Formula & Case & Method & Remark & Result \\
\hline
one helium atom introduced into the amorphous Ti35Si22N43 structure & in one cell, at the most stable site, with nearby atoms N 2.47, Ti 2.49, N 2.58, N 2.60, N 2.66, Si 2.69, Si 2.75, N 2.76, N 2.76, Si 2.78, Ti 2.90, Ti 2.97, Ti 3.10, Ti 3.14 Å away, without zero-point energy & RPBE on rescaled r2SCAN geometries & not checked against measurements; a learned potential made the glass & solution energy at the most stable site (per atom, from He gas) 0.69 eV \\
one nitrogen atom introduced into the amorphous Ru72B28 structure & single cell, most stable site, neighbours Ru 1.95, 1.97, 1.98, 1.98, 2.49 Å, no ZPE & PBEsol on rescaled r2SCAN geometries & not checked against measurements; a learned potential made the glass & solution energy at the most stable site (per atom, from N2 gas) 0.07 eV \\